binary-encounter-Bethe (BEB) theory on Hartree-Fock orbitals with an ωB97M-V threshold predicts that gaseous GeCl3(OPh) (name: trichloro(phenoxy)germane) (remark: not checked against measurements) has a total electron-impact ionization cross section at 70 eV of 24.1 Å², a total electron-impact ionization cross section at 100 eV of 23.6 Å², a total electron-impact ionization cross section at 200 eV of 18.8 Å², a total electron-impact ionization cross section at 500 eV of 11.0 Å² and a total electron-impact ionization cross section at 1000 eV of 6.67 Å².

scalar-relativistic r2SCAN gives an isolated pair of neutral Ge and Tc atoms (lowest electronic state found, head-on collision, by centre-of-mass energy) (remark: not checked against measurements; r2SCAN's free Tc atom has a configuration that isn't the lowest in CCSD(T)) a distance of closest approach (at 1 eV) of 1.755 Å, a distance of closest approach (at 3 eV) of 1.691 Å, a distance of closest approach (at 10 eV) of 1.551 Å, a distance of closest approach (at 30 eV) of 1.352 Å and a distance of closest approach (at 100 eV) of 1.090 Å.

ωB97M-V//ωB97X-D3(BJ) gives gaseous Si(NSi2H6) (name: (disilylamido)silicon) a ground-state spin multiplicity of 2.

ωB97M-V/SMD//B3LYP-D4 predicts that aqueous-phase Si–N bond scission by F⁻/NH4⁺ in the SiN_x model cluster Si(NH2)2F-NHSiH3 (3 additional explicit water molecules, 1 M preassociated etchant, associative pathway) (remark: this method missed its lab check; probably overstates the barrier, as another protonated group would leave first; ωB97M-V's Si-N barriers are far below those from measured etch rates) has a Gibbs energy barrier at 25 °C (largest rise from the reactants or any minimum reached first, even off the path) of 41.0 kJ/mol and a log10 of the Eyring rate per bond in s⁻¹ (25 °C, 1 mol/L of preassociated etchant) of 5.6.

HSE06 ΔSCF on r2SCAN+rVV10 geometries predicts that a surface O atom (bonded to Si, and to Ru of the adsorbate; 0.5 Å below the adsorbate-free surface's top heavy atom) beside the adsorbed product of the step O-Ru(C5H5)(CO)2* + H2O → O-Ru(OH)(CO)2* + CpH (earlier: RuCpEt(CO)2 binds at O-H and loses Et as C2H6) on (101) face of alpha-cristobalite SiO2 carrying 4.9 hydroxyls per square nanometre as single silanols (areal coverage of 0.61 per square nanometer) (remark: its lab check passed, but had no case like this; the product may have lower forms) has a core-level O 1s binding energy (from the vacuum level of the adsorbate-free surface, calibrated to one measured line) of 536.31 eV and a core-level O 1s binding-energy shift (relative to the substrate's own line) of -1.64 eV.

B3LYP-D4/C-PCM gives the third transition state in the aqueous cleavage of the Si-N bond of Si(OH)3-NHSi(CH3)3 (a cluster model of SiCN) by OH⁻ (3 further explicit waters, etchant at 1 mol/L, associative path; at this point: Si-N breaks and H transfer) a Si-N distance (bond to the leaving group) of 2.468 Å and a magnitude of the imaginary frequency of 130 cm-1.

rev-vdW-DF2 predicts that the reaction RhCl(PF3)* → Rh(PF3)* + Cl* on Si-terminated MnP-type RhSi(011) (axes b < a < c) has a Rh-Cl distance in the transition state (breaking bond) of 2.60 Å, a magnitude of the transition state's imaginary frequency (rigid slab) of 68 cm-1, a net Bader charge on the adsorbate in the transition state of -0.81 e and a zero-point correction to the forward barrier of -0.02 eV.

r2SCAN predicts that CSi in P63mc (4H, uniaxial compressive stress along [0001]) has a stiffness of the softest long-wavelength acoustic wave (at 18% compressive strain) of 48.8 GPa, a stiffness of the softest long-wavelength acoustic wave (at 21.5% compressive strain) of 26.7 GPa and a stiffness of the softest long-wavelength acoustic wave (at 22% compressive strain) of 34.4 GPa.

HSE06-D3(BJ)//r2SCAN+rVV10 predicts that the reaction GaBr2* + F* + SiBr4(g) → GaBr3* + SiFBr3(g) at a top Ga atom (originally bonded to 3 F and 2 O) on fluorinated β-Ga2O3(010), with 11.6 F per nm² (1.37 nm² cell) (remark: not checked against measurements; a state may be metastable; the surface is metastable, as it has a lower form) has a reaction energy of the ligand's uptake of -0.40 eV.

dielectric-dependent range-separated hybrid r2SCAN gives free-standing InSe monolayer with Bi at the In site a most stable charge with Fermi level in mid gap of 0.00 e, a highest stable charge of 2 e and a lowest stable charge of -1 e.

HSE06 gives Mg on Al's site next to a vacancy of O in alpha-Al2O3 in R-3c (in its lowest form at each charge) (remark: the supercell may bias an open shell's anisotropy; not checked against measurements) a change in formation energy at a hydrostatic volume change of -1.5% (charge 0) of 81 meV, a change in formation energy at a hydrostatic volume change of +1.5% (charge 0) of -88 meV, a change in formation energy at -2% biaxial strain in the (001) plane (charge 0) of 159 meV, a change in formation energy at +2% biaxial strain in the (001) plane (charge 0) of -225 meV, a change in formation energy at -1% strain under uniaxial stress along [100] in the most favourable orientation (charge 0) of 8 meV and a change in formation energy at +1% strain under uniaxial stress along [100] in the most favourable orientation (charge 0) of -59 meV.

RPBE at r2SCAN's lattice predicts that C on Si's site next to interstitial Cl in diamond cubic Si in Fd-3m (charge +1, C1 symmetry, local vibrational mode: the highest of 3, mainly a stretch of Si-C) has a harmonic wavenumber (64-site cell, one k-point) of 641 cm-1.

harmonic transition-state theory on RPBE//rev-vdW-DF2 predicts that the reaction Sc(C2H4)I2* → ScI2* + C2H4* on Al/Sc-terminated Al3Sc(111) has a log10 of the forward rate constant in s⁻¹ (200 °C) of 11.0, a log10 of the forward rate constant in s⁻¹ (300 °C) of 11.7, a log10 of the forward rate constant in s⁻¹ (400 °C) of 12.1 and a log10 of the backward rate constant in s⁻¹ (300 °C, per site at unit coverages) of 12.1.

B3LYP-D4/C-PCM predicts that the first transition state in the aqueous cleavage of the Si-Si bond of SiH2(OH)-SiH2SiH3 (a cluster model of silicon) by HF (3 further explicit waters, etchant at 1 mol/L, associative path; at this point: Si-F forms and H transfer) has a Si-Si distance (bond to the leaving group) of 2.344 Å, a magnitude of the imaginary frequency of 167 cm-1, a Si-F distance (forming bond) of 2.163 Å and an angle between the forming bond and the bond to the leaving group of 84 degrees.

LAK on r2SCAN geometries gives an In atom (neighbours O at 2.12, 2.15, 2.20, 2.21 and 2.30 Å; nearest metal In at 3.16 Å; 3.34 Å from the defect) at an O vacancy (charge +2; the missing O was bonded to 3 In; nearest metals In at 2.0 Å, In at 2.3 Å, In at 2.7 Å, In at 3.2 Å and In at 3.3 Å) in amorphous In-Zn mixed oxide with a molar In-to-Zn ratio of 5:1 (remark: such values missed their lab check, which had only other elements; a learned potential made the glass) a quadrupole coupling C_Q of ¹¹⁵In of -225 MHz and a field-gradient asymmetry η of 0.63.

HSE06 on r2SCAN geometries gives an H atom (neighbours Zn at 1.67 Å (which has 3 O), Zn at 1.67 Å (1 O); nearest O at 2.45 and 2.85 Å) at an O vacancy holding one H (charge -1; as H on metal; the missing O was bonded to 1 In and 2 Zn; nearest metals Zn at 1.2 Å, In at 1.9 Å, Zn at 2.1 Å, Ga at 3.1 Å and Zn at 3.7 Å) in amorphous InGaZnO4 of low density (5.53 g/cm³) (remark: such values missed their lab check, which had only other elements; a learned potential made the glass; metals trap two of the electrons, and in HSE06 such forms are almost never as stable as charge +1; includes a lasting rearrangement of the glass) a quadrupole coupling C_Q of ²H of 0.056 MHz and a field-gradient asymmetry η of 0.53.

harmonic transition-state theory on RPBE//rev-vdW-DF2 predicts that CHCHCHC(CH)CHC(ads) → CCHCHC(CH)CHC(ads) + H(ads) on the Ru(0001) surface has a log10 of the forward rate constant in s⁻¹ (200 °C) of 11.4, a log10 of the forward rate constant in s⁻¹ (300 °C) of 11.8, a log10 of the forward rate constant in s⁻¹ (400 °C) of 12.0 and a log10 of the backward rate constant in s⁻¹ (300 °C, per site at unit coverages) of 8.1.

r2SCAN+rVV10 predicts that Ge-substituted HfO2 with the tetragonal P42/nmc structure and an Ge cation fraction of 25% (no applied stress, one SQS realization with cell contents Hf24Ge8O64) (remark: the tetragonal cell is distorted, and is tetragonal only on average) has a mean Bader charge of Ge of 2.52 e, a mean Bader charge of Hf of 2.73 e and a mean Bader charge of O of -1.34 e.

HSE06 on r2SCAN geometries gives an O atom (bonded to 2 In and 2 Ga at 1.89 to 2.27 Å) in a-InGaZnO (In:Ga:Zn = 2:1:2) (defect-free, melt-quenched sample 4) (remark: such values missed their lab check; a learned potential made the glass) a quadrupole coupling C_Q of ¹⁷O of -2.64 MHz.

DD-RSH-CAM gives a Gd-on-Zr substitution in O4SiZr in I41/amd (remark: a lower state may be missing; the carriers may be the host's own; a charge may not be stable; a further charge may be stable; this method missed its lab check) a highest stable charge of 1 e.

ωB97M-V//ωB97X-D3(BJ) gives Cl⁻ formation from gas-phase MoCl3⁻ by neutral loss of MoCl2 (remark: not checked against measurements) a dissociation energy at 0 K of 2.86 eV.

PBE0-D3(BJ)/SMD//B3LYP-D4 with no outer waters gives the aqueous conversion of [NbOF3(OH)2]²⁻ (octahedral, singlet) to [NbO2F3]²⁻ (trigonal bipyramidal, singlet) (reaction balanced with liquid water) (remark: not checked against measurements) a standard Gibbs energy change at 25 °C of 2.8 kJ/mol.

transition-state theory on PBE0-D3(BJ) gives the gas-phase reaction AlMe3 + H2O → AlMe2(OH) + CH4 (remark: not checked against measurements; the reactants first form a complex; the barrier from the reactants' complex may be much higher) a log10 of the rate per molecule in s⁻¹ under 100 Pa of the co-reactant (200 °C) of 4.6, a log10 of the rate per molecule in s⁻¹ under 100 Pa of the co-reactant (300 °C) of 4.3 and a log10 of the rate per molecule in s⁻¹ under 100 Pa of the co-reactant (400 °C) of 4.1.

r2SCAN+rVV10 predicts that a 180°-twisted ZrSe2 bilayer shifted halfway from AbC AcB to AbC BaC stacking (out-of-plane pressure of 2 GPa, stacking labeled bottom to top, anions in uppercase) (remark: not checked against measurements) has an energy (enthalpy) relative to AbC AcB stacking of 25.26 meV per unit cell and an interlayer spacing between the facing atomic planes of 3.002 Å.